ZrRh3Ge2 (P63/mmc) was studied in r2SCAN, where its reflectance (450 nm) equals 48 %, its reflectance (550 nm) equals 44 %, its reflectance (633 nm) equals 44 % and its reflectance (650 nm) equals 45 %.
Mg3TiRh4 (R-3m) was studied in r2SCAN, where its reflectance (450 nm) equals 54 %, its reflectance (550 nm) equals 53 %, its reflectance (633 nm) equals 54 % and its reflectance (650 nm) equals 54 %.
Ca6Ag2Al (Fmmm) was studied in r2SCAN, where its reflectance (450 nm) equals 47 %, its reflectance (550 nm) equals 74 %, its reflectance (633 nm) equals 77 % and its reflectance (650 nm) equals 78 %.
Within r2SCAN, Pd4B (I41/amd) is found to have a reflectance (450 nm) of 53 %, a reflectance (550 nm) of 60 %, a reflectance (633 nm) of 63 % and a reflectance (650 nm) of 63 %.
Sc3PdPt2Ga3 (P-62m) was studied in r2SCAN, where its reflectance (450 nm) equals 46 %, its reflectance (550 nm) equals 57 %, its reflectance (633 nm) equals 55 % and its reflectance (650 nm) equals 54 %.
Within r2SCAN, Ta7Mo (C2/m) is found to have a reflectance (450 nm) of 47 %, a reflectance (550 nm) of 45 %, a reflectance (633 nm) of 48 % and a reflectance (650 nm) of 50 %.
Within r2SCAN, LaMg2AuGa (I4mm) is found to have a reflectance (450 nm) of 58 %, a reflectance (550 nm) of 62 %, a reflectance (633 nm) of 64 % and a reflectance (650 nm) of 63 %.
Within r2SCAN, LaPd4Cu (P-6m2) is found to have a reflectance (450 nm) of 56 %, a reflectance (550 nm) of 61 %, a reflectance (633 nm) of 59 % and a reflectance (650 nm) of 59 %.
Within r2SCAN, Sc2SiSe (Cmcm) is found to have a reflectance (450 nm) of 34 %, a reflectance (550 nm) of 36 %, a reflectance (633 nm) of 41 % and a reflectance (650 nm) of 42 %.
AuIn2Se4 (I-4) was studied in r²SCAN+rVV10, where its reflectance (450 nm) equals 28 %, its reflectance (550 nm) equals 25 %, its reflectance (633 nm) equals 19 % and its reflectance (650 nm) equals 18 %.
Sr2Pd4Ga3Al (P-4m2) was studied in r2SCAN, where its reflectance (450 nm) equals 57 %, its reflectance (550 nm) equals 70 %, its reflectance (633 nm) equals 72 % and its reflectance (650 nm) equals 73 %.
Within r2SCAN, CrFeB2 (Amm2) is found to have a reflectance (450 nm) of 48 %, a reflectance (550 nm) of 54 %, a reflectance (633 nm) of 55 % and a reflectance (650 nm) of 55 %.
Within r2SCAN, ZrAl8C7 (R-3m) is found to have a reflectance (450 nm) of 31 %, a reflectance (550 nm) of 31 %, a reflectance (633 nm) of 30 % and a reflectance (650 nm) of 31 %.
Pd8AgAl2 (Immm) was studied in r2SCAN, where its reflectance (450 nm) equals 57 %, its reflectance (550 nm) equals 61 %, its reflectance (633 nm) equals 62 % and its reflectance (650 nm) equals 62 %.
Within r²SCAN+rVV10, La6PtSe2S3 (C2/m) is found to have a reflectance (450 nm) of 17 %, a reflectance (550 nm) of 14 %, a reflectance (633 nm) of 40 % and a reflectance (650 nm) of 44 %.
Within r2SCAN, MnFeGa (I4mm) is found to have a reflectance (450 nm) of 47 %, a reflectance (550 nm) of 49 %, a reflectance (633 nm) of 47 % and a reflectance (650 nm) of 47 %.